DFT results

At the PBE0-D3(BJ) level, the gas-phase reaction SiF3(OMe) → SiHF3 + HCHO (remark: not checked against measurements) shows an enthalpy of activation, ΔH‡, at T = 298 K for one step of 326.4 kJ/mol and a single-step entropy of activation, ΔS‡, at 298 K and 1 bar of -13 J/(mol K).
According to HSE06 ΔSCF, a Si atom (bonded to 4 O at 1.61 to 1.62 Å; 5.6 Å into the amorphous SiO2 from the interface) in a stack of model of the nitrided SiO2–4H-SiC(11-20) interface (remark: atoms' shifts narrowly missed their lab check; one small model of the interface; the frozen core made Si's shifts 12% too large in test molecules; includes this model's interface dipole) has a Si 2p core-electron binding energy shift (ΔCEBE), with the 4H-SiC interior average set to zero of 2.70 eV.
According to r2SCAN + a Boltzmann size-effect model, Au2Ga2In (No. 194) ((10-10) single crystal, in-plane transport perpendicular to [-12-10], fully diffuse surface scattering (p = 0)) (remark: not checked against measurements; its bulk resistivity comes from a calculation that missed its lab check) has a ρ_film (5 nm, 295 K) of 44.9 uOhm cm, a ρ_film (10 nm, 295 K) of 33.6 uOhm cm and a ρ_film (20 nm, 295 K) of 27.1 uOhm cm.
According to r2SCAN+rVV10, interstitial C at the coincidence interface of Al3Sc(111) with two sheets of graphene (most stable interstitial site, one solute atom per 0.87 nm², matched at 3:16 surface cells, rotated by 30°, graphene strained by 1.8% and 1.8%) (remark: not checked against measurements; an idealized interface, with no sites tried inside the graphene) has a ΔE_seg (bulk interstitial reference in Al3Sc, negative = segregation favored) of -0.64 eV.
At the r2SCAN+rVV10 on r2SCAN geometries level, one Co interstitial in porous carbon-doped oxide (SiCOH) with a methyl-to-Si ratio of 2/3 (q = 0, average of the lowest-energy sites of the cells) (remark: not checked against measurements; the glass is a bond-switching model) shows an incorporation energy with respect to bulk Co of 3.41 eV and an E_sol (ref. free Co atom) of -1.49 eV.
At the r²SCAN level, a molybdenum self-interstitial in Al8Mo3 (No. 12) (non-split, open-site interstitial, lowest E_f of those found, lattice angle β of 101°) shows a point-defect relaxation volume from a 99-site supercell calculation of 29.3 Å3.
According to PBEsol, the fluorine–vacancy pair moving on the oxygen sublattice in rutile O2Sn (No. 136) (path: the lowest for long-range travel, charge +3) (remark: the pair may not be bound; not checked against measurements) has a migration energy of 1.36 eV.
At the HSE06 on r2SCAN+rVV10 geometries level, ZrO2:Ce (Pca2₁, Ce on 6.25% of cation sites) (in-plane lattice fixed to the polar phase's (111) plane at -1% biaxial strain, most stable orientation of this phase, one Zr30Ce2O64 special quasirandom structure) (remark: not checked against measurements) shows a total energy relative to the ferroelectric orthorhombic (Pca2_1) film of 0.0 meV per formula unit.
At the DD-PBE0 on HSE06 geometries level, interstitial O in monoclinic HfO2 (P21/c) (charge +1, spin 1/2, about C1 symmetry, nucleus: Hf with 8 O at 2.08 to 2.28 Å, 2.17 Å from the atom with the most spin) (remark: the isotropic part lacks core polarization) shows an isotropic hyperfine coupling constant of ¹⁷⁷Hf of -16.1 MHz and a ¹⁷⁷Hf anisotropic hyperfine parameter b (A∥ = a + 2b) of -0.43 MHz.
At the DD-PBE0 on HSE06 geometries level, a substitutional manganese impurity at the silicon site in β-N4Si3 (No. 176) (charge -2, spin 5/2, about Cs symmetry, nucleus: Mn with 4 N at 1.97 to 1.99 Å, part of the defect and with the most spin) (remark: transition-metal guests' couplings missed their lab check; the orbital term is left out, and may be large) shows an isotropic ⁵⁵Mn HFC a_iso of -112 MHz and an A_aniso(⁵⁵Mn) (A∥ = A_iso + 2A_aniso) of -1.20 MHz.
According to rev-vdW-DF2, Al(C2H5)Cl(a) → AlCl(a) + C2H5(a), IrAl(110), Al/Ir termination (remark: this method puts whole depositions too far uphill) has a ΔE of reaction with adsorbates at infinite separation of -0.20 eV.
At the rev-vdW-DF2 on r2SCAN+rVV10 geometries level, one CO2 molecule in a-C:H with a hydrogen content of 36 at.% (simulation cell C96H54) (lowest-energy solute site in one amorphous cell, centred 2.25 Å from the nearest atom of the solute-free host, minimum solute–host separation r(O–H) = 2.31 Å) (remark: not checked against measurements; the glass is a bond-switching model; for the intact gas, which may also react with the glass) shows an E_sol (vs. free gas, < 0 if bound) of -0.14 eV.
According to rev-vdW-DF2//r2SCAN+rVV10, Hf(NMe2)4 adsorbed on a free sheet of graphene (coverage 0.77 × 10¹⁴ cm⁻², molecular state) (remark: not checked against measurements) has an adsorption energy E_ads (negative = exothermic) of -0.63 eV.
According to HSE06 on r2SCAN geometries, an In atom (bonded to 4 O; 3.28 Å from the defect) at an O vacancy holding one H (charge -1; as H on metal; the missing O was bonded to 2 In, 1 Ga and 1 Zn; nearest metals Zn at 1.8 Å, In at 1.8 Å, Zn at 2.5 Å, In at 2.7 Å and In at 3.5 Å) in amorphous In-Ga-Zn oxide (In:Ga:Zn = 4:1:1) (remark: such values missed their lab check, which had only other elements; a learned potential made the glass; it may ionize in a larger cell; metals trap two of the electrons, and in HSE06 such forms are almost never as stable as charge +1) has a ¹¹⁵In C_Q of -169 MHz.
According to r2SCAN+rVV10//rev-vdW-DF2, the reaction CH3C(C)C(CH2)(CH3)O* + O* → CH3C(C)C(CH)(CH3)O* + OH* on Ru(0001) (remark: the same calculation in rev-vdW-DF2 missed its lab check) has an activation energy relative to the separately adsorbed reactants of 1.75 eV.
According to RPBE, a Ga DB (As_2O back-bonded) near Al2O3/In0.5Ga0.5As(001) with cation termination (0.5 Å into the In0.5Ga0.5As from interface 1, the upper cation-terminated (001) face of In0.5Ga0.5As against Al2O3, total charge 0, reaction: Ga• + H2 → Ga-H + H) (remark: one path at one site in one model; the released atom ends up bonded, not free; not checked against measurements) has an initial-state energy relative to the isolated neutral dangling bond and gas-phase H2 of 0.22 eV, a transition-state energy relative to the isolated neutral dangling bond and gas-phase H2 of 1.14 eV and a reaction energy ΔEr with non-interacting reactants and non-interacting products of 1.76 eV.
At the r2SCAN+rVV10//rev-vdW-DF2 level, MoO2(NH2)Cl2* → MoO2Cl2* + NH2* on the Mo/N-terminated β-Mo2N(001) surface (remark: this method puts whole depositions too far uphill) shows a ΔE of reaction with adsorbates at infinite separation of -0.71 eV.
At the r2SCAN+rVV10//rev-vdW-DF2 level, the reaction CN* → C* + N* on Ir(111) precovered with 3.9 C per nm² (1.03 nm² cell) (remark: the same calculation in rev-vdW-DF2 missed its lab check on clean surfaces' barriers; the barrier may be too high, as the path starts above the reactants' lowest state; the layer rearranges into a higher form than its reference, and a lower one may exist; the search may have missed a lower arrangement of the layer) shows a reaction barrier measured from the adsorbed reactant of 2.25 eV, a transition-state energy relative to the separately adsorbed products of 1.79 eV and a transition-state energy relative to that on the clean surface, both referenced to the gas phase of 1.11 eV.
At the ωB97M-V//ωB97X-D3(BJ) level, the gas-phase dissociation W(NtBu)(NMe2)2⁻ → W(NtBu)(NMe2)⁻ + NMe2 (remark: not checked against measurements; a ground state's spin is unsure) shows a reaction energy for dissociation at 0 K of 3.17 eV.
At the HSE06 ΔSCF on r2SCAN geometries level, a random atom in amorphous In-Zn oxide (In:Zn = 2:1) (defect-free) (remark: not checked against measurements; a learned potential made the glass) shows a shift in O 1s core-electron binding energy (ΔCEBE) from the O average of the film without defects, maximum of 16 sites of 0.38 eV, an O 1s binding energy shift scatter (1σ, 16 sites) of 0.26 eV, an average O 1s BE shift for the 3 sites with 2 In and 2 Zn nearest neighbors (vs. the O mean in the defect-free film) of -0.16 eV, an average O 1s BE shift for the 3 sites with 3 In and 1 Zn nearest neighbors (vs. the O mean in the defect-free film) of 0.20 eV, an avg. ΔBE(O 1s) (4 sites bonded to 4 In, vs. mean O BE of the defect-free film) of 0.16 eV and an average O 1s BE shift for the 3 sites with 1 In and 3 Zn nearest neighbors (vs. the O mean in the defect-free film) of -0.07 eV.
According to HSE06 on r2SCAN geometries, an additional ruthenium atom in the amorphous La2O3 matrix (q = +4, midgap Fermi level, mean over the most stable site in each supercell) (remark: not checked against measurements; a learned potential made the glass; the glass settled further in some cells; this method may prefer other sites) has an E_sol (ref. free Ru atom) of -3.72 eV.
According to binary-encounter-Bethe (BEB) theory on Hartree-Fock orbitals with an ωB97M-V threshold, gaseous Ti(NMe2)(OH) (name: (dimethylamido)(hydroxo)titanium) (remark: not checked against measurements; Hartree-Fock's electronic state may differ from DFT's) has an electron-impact total ionization cross section (TICS) at 8 eV of 0.267 Å², an electron-impact total ionization cross section (TICS) at 10 eV of 0.696 Å², an electron-impact total ionization cross section (TICS) at 12 eV of 1.25 Å², an electron-impact total ionization cross section (TICS) at 15 eV of 2.50 Å², an electron-impact total ionization cross section (TICS) at 20 eV of 5.18 Å² and an electron-impact total ionization cross section (TICS) at 30 eV of 9.16 Å².
According to r²SCAN, an O atom (bonded to 1 In and 3 Zn; 2.70 Å from the defect) at interstitial H (charge -1; as H on metal; nearest metals Zn at 1.7 Å, Ga at 1.8 Å, Ga at 3.0 Å, Zn at 3.3 Å and Ga at 3.3 Å) in amorphous InGaZnO4 quenched at 3 K/ps (remark: not checked against measurements; a learned potential made the glass; usually not the lowest form at this charge; includes a lasting rearrangement of the glass; without the cell's charged background, about 0.2 eV higher per unit of positive charge; with the core hole its sign may differ) has an initial-state oxygen 1s core-electron binding energy minus its mean value in the film without defects of -0.54 eV and an initial-state O 1s core-level binding energy shift relative to the same atom in the defect-free structure of -0.44 eV.
At the ωB97M-V//ωB97X-D3(BJ) level, the unimolecular decomposition SOCl2⁻ → Cl + SOCl⁻ in vacuum (remark: not checked against measurements; a ground state's spin is unsure) shows a reaction energy for dissociation at 0 K of 2.79 eV.